Formula & Space group & Case & Functional & Volume [Å3/atom] \\
\hline
Cs$_2$LiAsI$_6$ & P4/mmm & under biaxial strain of +2% in the (001) plane & PBE & 44.2 \\
LiMnF$_3$ & Pccn & - & MACE-MPA-0 (machine-learned potential) & 12.4 \\